Formula  System  Method  Remark  Charge state stable throughout the band gap of GaAs [e]
O vacancy near the HfO2/Ga-terminated GaAs(001) interface  4.4 Å into the amorphous HfO2 from interface 2, the lower cation-terminated (001) face of GaAs against HfO2, at a site bonded to 3 Hf  r2SCAN  one site in one model; shallow levels aren't counted; a lower structure may be missing  2
As dangling bond (backed by two Ga and one As) with added NH2 near the interface of Al2O3 on As-terminated GaAs(001)  in GaAs, 1.2 Å from the lower As-terminated GaAs(001)/Al2O3 interface (no. 2)  HSE06  one site in one model; shallow levels aren't counted; a lower structure may be missing; the passivant also bonds to other atoms  0.00